Computed values

According to DFT-LDA, a substitutional antimony impurity (Sb_Sn) in lonsdaleite-type Sn (1 in 36) (remark: doubtful: it includes the strain energy of another functional's geometry) has a substitution energy E_sub of 0.5 eV.

At the DFT (PBE) level, SnCSi10 in Cm shows an E_f of 0.2 eV/atom.

According to HSEsol, rock salt ZnO(001) (10.7 Å film) has a CBM depth below vacuum of 3.8 eV. Experiment gives ZnO (P63mc) an electron affinity of 4.2 eV.

At the DFT (PBEsol) level, a sulfur dopant on a chlorine site (S_Cl) in Zn2KBO3Cl2 in R32 (1 in 8) shows a substitution energy E_sub of 3.1 eV.

According to DFT (PBEsol), LaB2C2 in P4/mbm has a bulk elastic modulus of 173 GPa.

According to PBE+D3(BJ), an isolated sheet of Bi3Se4 in R-3m (2 layers) has an electron work function of 4.6 eV.

According to DFT (PBE), Co6WTa in P4/mmm has a density of states within about 0.4 eV of the Fermi energy of 0.871 states/eV per atom.

At the DFT (PBEsol) level, YB2C2 in P4/mbm shows a density of states within about 0.2 eV of the Fermi energy of 0.174 states/eV per atom.

According to SevenNet-l3i5 (machine-learned potential), NiCo3O6 in R3 has a v_t (polycrystal) of 2.884 km s⁻¹ and a Θ_D (elastic) of 462.1 K.

According to DFT (PBEsol), the (110) surface of rock-salt ZrN in Fm-3m (11.3 Å film) has a density of states within about 0.2 eV of the Fermi energy of 0.398 states/eV per atom.

According to PBE0@PBE, N substituting for O (next to 2 Hf) in Ba2HfZrO6 in P4/mmm (1 in 18) (remark: doubtful) has a calculated widest band gap in the vicinity of the Fermi level of 2.645 eV.

At the PBE+D3 level, an isolated sheet of BiSbSTe2 in R3m (2 layers) (remark: doubtful) shows a CBM depth below vacuum of 4.4 eV.